CuAu-ordered GaAlN2 in P-4m2, F on N's site by the study of a defect (r2SCAN, against HSE06's band edges) -> defect formation enthalpy at mid-gap EF under the growth conditions most favourable to the defect 2.20 eV
BeAl2SiN4 in #7 by r2SCAN meta-GGA -> calculated bandgap 5.7 eV
ordered Mg0.5Zn0.5P2 in #14 by r2SCAN meta-GGA -> K0 65 GPa
Pr3P2 in #166 by r2SCAN+rVV10 (remark: 4f moments left out) -> largest local moment 0.24 μB, μ_0M_s 0.00 T, Fermi-level spin polarization magnitude 0.00 %, E(lowest non-FM order) − E(FM) -12 meV per magnetic atom
Mg2In12Sn10PTe23 (101) surface in #44 by r2SCAN meta-GGA -> surface formation energy 0.3 J m-2
In2SbTe in P4/mmm by r2SCAN+rVV10 -> shear elastic modulus 29 GPa, Young's modulus 75 GPa
Al3VO6 in C2, (001) surface by r2SCAN+U -> surface formation energy 1.7 J m-2
SrZn2Ga2N4 in #83 by r2SCAN meta-GGA -> net magnetic moment μ 0.0 μB per atom
ScZr3N in #221, V_N^× by r2SCAN meta-GGA -> total magnetic moment change ΔM upon vacancy formation 0.00 μB
indium orthoborate in #5 by r2SCAN meta-GGA -> density 5.68 g/cm^3, energy above the convex hull of competing phases 108 meV per atom, energy of cohesion 5.57 eV per atom
CaY7Si3O16(AsO4) in #1 by r2SCAN meta-GGA -> K0 92 GPa
HoErReB6 (310) surface in #55 by r2SCAN+rVV10 -> surface formation energy 3.0 J m-2
RaNiP2O7 in P21/c by r2SCAN+U -> volume 14 Å3/atom
CoNi9 in #4 by r2SCAN meta-GGA -> net magnetic moment μ 0.8 μB per atom; vs lab value: Co0.1Ni0.9 (alloy, fcc, Fm-3m): saturation moment per atom 0.712 μB (298 K)
Ba2Fe2SiO7 in #4 by r2SCAN+U -> volume 16 Å3/atom
InGa2AlAs4 in I-42m by HSE06+D3 -> E_f -0.4 eV per atom